Crystal	Symmetry	Case	experiment	Functional	Result
tetragonal CrMnCuGa	P4mm, tetragonal	under 12 GPa pressure	-	PBE	a-axis length 3.069 Å; c 5.260 Å; crystallographic density Dx 8.051 g/cm³; ⟨dNN⟩ 2.522 Å
Pb2ZrTiO6	I4mm	+1% uniaxial strain along [001]	-	PBE	a-axis length 5.688 Å; c 8.747 Å; crystallographic density Dx 7.621 g/cm³; ⟨dNN⟩ 2.049 Å; shortest Ti nearest-neighbour distance 1.798 Å; maximum distance from Ti to its first-shell neighbors 1.991 Å
orthorhombic Ce₄AuPdCu₂	Pmmm, orthorhombic	under 1 GPa pressure	-	PBE	a-axis length 4.138 Å; b-axis lattice constant 6.401 Å; c 6.409 Å; crystallographic density Dx 9.692 g/cm³; ⟨dNN⟩ 2.964 Å; shortest Pd nearest-neighbour distance 3.108 Å
wurtzite ZnS	P6₃mc, hexagonal	ε_biax = -1.5% in the (0001) plane	unstrained ZnS (wurtzite 2H, P63mc): a = 3.82, c = 6.26 Å (synthetic), density 4.09 g/cm³ (X-ray density)	PBE	a-axis length 3.789 Å; c 6.363 Å; crystallographic density Dx 4.091 g/cm³; ⟨dNN⟩ 2.338 Å; shortest S nearest-neighbour distance 2.338 Å; maximum distance from S to its first-shell neighbors 2.355 Å